Calculations on HfSbSe4 (space group C2/m) with r2SCAN+D3(BJ) yield an a of 14.08 Å, a unit cell dimension b of 3.773 Å and a c of 6.755 Å.
Calculations on Sn2Sb2Te5 (space group Cm) with PBEsol yield an a of 13.69 Å, a unit cell dimension b of 6.184 Å and a c of 9.690 Å.